{"formula": "Ti6C5N", "sg": "C2/m", "case": "As atom occupying a C lattice site (site 1 of 3), 1 out of 15", "xc": "PBE", "density of states within about 0.4 eV of the Fermi energy [states/eV per atom]": 0.225}
{"formula": "Al6TaTi", "sg": "Cmmm", "case": "neutral Ta vacancy defect, periodic cell with 32 atoms", "xc": "PBEsol", "density of states within about 0.4 eV of the Fermi energy [states/eV per atom]": 0.336}
{"formula": "Ge3Si", "sg": "Cm", "xc": "vdW-DF-C09", "volume [Å³ per atom]": 23}
{"formula": "SnAl4SiO10", "sg": "Amm2", "xc": "LDA", "remark": "doubtful: it includes the strain energy of another functional's geometry", "excess enthalpy over a mechanical mixture of Cmcm Al2SiO5 and Cmcm Al2SnO5 [meV atom⁻¹]": 14.64}
{"formula": "AgNi7", "sg": "Fm-3m", "xc": "r²SCAN", "density of states within about 0.4 eV of the Fermi energy [states/eV per atom]": 1.164, "near-E_F spin polarization [%]": -76.94, "largest local spin magnetic moment μ_spin [μ_B]": 0.797}
{"formula": "Pt3TeSe5", "sg": "P3m1", "xc": "PBEsol", "remark": "doubtful: the average over energy may be far from the value at the Fermi level itself, and can even change the other way", "density of states within about 0.4 eV of the Fermi energy [states/eV per atom]": 0.289}
{"formula": "zinc-blende SiGe (110)", "sg": "F-43m", "case": "film thickness: 11.9 Å, termination: H", "xc": "r²SCAN", "CBM depth below vacuum [eV]": 3.4}
{"formula": "In4Sb3As", "sg": "P-43m", "xc": "PET-OMat-S (machine-learned potential)", "transverse elastic wave velocity in the polycrystal [km/s]": 1.867, "Debye temperature derived from elastic moduli [K]": 189.9}
{"formula": "orthorhombic CuSrO2 (001)", "case": "6.0-Å-thick slab", "xc": "PBE", "E_vac − E_F [eV]": 3.4}
{"formula": "ScCdInO4", "sg": "R3m", "xc": "GLLB-SC", "theoretical largest eigenvalue gap in the neighborhood of the Fermi level [eV]": 3.052, "theoretical E_gap (HOMO-LUMO) [eV]": 3.052}
{"formula": "TaSbNbVO10", "sg": "Pm", "xc": "SCAN", "remark": "doubtful: it includes the strain energy of another functional's geometry", "heat of formation [eV/atom]": -2.3}
{"formula": "Pt2Mo-type Ni2V (100)", "case": "3.8-Å-thick slab", "xc": "PBE", "theoretical band gap E_g [eV]": 0.0}
{"formula": "WHfO4", "case": "(010) surface slab, ~10 Å thick ({110} of the parent tetragonal lattice), outermost O replaced by S", "xc": "PBE", "⟨d_NN⟩ [Å]": 2.060, "thickness excluding van der Waals radii [Å]": 10.82, "d_NN between a substituted site and the rest of the film [Å]": 2.310}
{"formula": "NiLaMg2", "sg": "Cmcm", "case": "Pd atom occupying a Ni lattice site, x_Pd = 16.7%", "xc": "r²SCAN", "lattice parameter along the a axis [Å]": 4.241, "b-axis lattice constant [Å]": 10.20, "cell parameter along the c axis [Å]": 8.311, "mean dopant-site bond length (CN = 9) [Å]": 2.890, "per-atom volume change ΔV/V_0 [%]": 1.145}
{"formula": "Ga2MgGeN4", "sg": "Pmm2", "case": "Bi atom occupying a Ge lattice site, +2% biaxial strain in the (001) plane (indexed on the ordered cell), 1 in 4", "xc": "PBE", "cell spin magnetic moment [μ_B]": 0.926, "largest local spin magnetic moment μ_spin [μ_B]": 0.204}
{"formula": "Al5Cd2 (100)", "sg": "I4/mmm", "case": "7.4-Å-thick slab", "xc": "PBEsol", "E_vac − E_F [eV]": 4.0}